First-principles data

DFT (PBE) gives orthorhombic Hf1 O6 Sn2 Ti1 (Pmm2) a lowest optical phonon at the zone centre (negative if imaginary) of -53.06 cm⁻¹ and a mean electronic relative permittivity of 6.378.
In the lab, unstrained NaCl (Fm-3m) shows an electronic permittivity of 2.2. In the lab, unstrained NaCl (rock salt, Fm-3m) shows a refractive index of 1.52 (at 2000 nm). DFT (PBEsol) predicts that halite (NaCl) (under uniaxial strain of -3% in the [111] direction) has a lowest optical phonon at the zone centre (negative if imaginary) of 170.4 cm⁻¹, a mean electronic relative permittivity of 2.581, a long-wavelength refractive index (mean over directions) of 1.607 and a birefringence (extraordinary less ordinary index) of 0.000.
PET-OMat-S (machine-learned potential) predicts that orthorhombic B8 Mo1 Ta1 Zr2 (Pmmm) has a lowest optical phonon at the zone centre (negative if imaginary) of 123.6 cm⁻¹.
EAM (force field) predicts that FeCoNi (I4mm) has a lowest optical phonon at the zone centre (negative if imaginary) of 179.8 cm⁻¹.
SevenNet-0 (machine-learned potential) predicts that tetragonal Ce1 Ru2 Si2 (I4/mmm) (ε_biax = -1.5% in the (001) plane) has a lowest optical phonon at the zone centre (negative if imaginary) of 84.22 cm⁻¹.
PET-MAD-S 1.6 (machine-learned potential) predicts that tetragonal ordered PbS₀.₆Te₀.₄ (I4/mmm) has a lowest optical phonon at the zone centre (negative if imaginary) of -68.38 cm⁻¹.
DFT (PBE) gives α-MoSi2 (I4/mmm) a lowest optical phonon at the zone centre (negative if imaginary) of 266.8 cm⁻¹.
PBE+D3(BJ) predicts that trigonal ordered In₀.₇₅Ga₀.₂₅Se (P3m1) (uniaxial strain ∥ [0001]: +1%, transverse dimensions constant) has a lowest optical phonon at the zone centre (negative if imaginary) of 17.53 cm⁻¹.
revPBE+D3(BJ)-ATM gives tetragonal As1 O4 Sc1 (I-4) a lowest optical phonon at the zone centre (negative if imaginary) of 89.61 cm⁻¹.
DFT (PBEsol) predicts that B2 TiZn (ε_biax = +0.8% in the (001) plane) has a lowest optical phonon at the zone centre (negative if imaginary) of 231.4 cm⁻¹.
DFT (PBE) predicts that TiO₂-II (Pbcn) (under uniaxial strain of -0.8% in the [001] direction) has a lowest optical phonon at the zone centre (negative if imaginary) of 134.5 cm⁻¹.
PET-OMat-S (machine-learned potential) predicts that tetragonal Pd1 Pt1 (P4/mmm) (same cell size and shape as PdNi) has a lowest optical phonon at the zone centre (negative if imaginary) of 212.5 cm⁻¹.
DFT (LDA) predicts that trigonal Ag1 As1 Cl1 In1 (P3m1) (ε_biax = +2% in the (0001) plane) has a lowest optical phonon at the zone centre (negative if imaginary) of 26.44 cm⁻¹.
DFT (PBEsol) predicts that a nanosheet of S2 Ta1 (same cell size and shape as TaSe₂) has a lowest optical phonon at the zone centre (negative if imaginary) of 201.0 cm⁻¹.
DFT (PBEsol) gives Al3AsSb2 (P3m1) a lowest optical phonon at the zone centre (negative if imaginary) of 44.77 cm⁻¹.
DFT (PBE) predicts that tetragonal Na3 O4 V1 (I-42m) (+2.4% (001) biaxial strain, out-of-plane dimension fixed) has a lowest optical phonon at the zone centre (negative if imaginary) of 141.6 cm⁻¹, a mean electronic relative permittivity of 2.610, a long-wavelength refractive index (mean over directions) of 1.615 and a birefringence (extraordinary less ordinary index) of -0.005.